Computed values

Al5P3As2 (space group Imm2) by PBEsol → ΔHf -0.5 eV atom⁻¹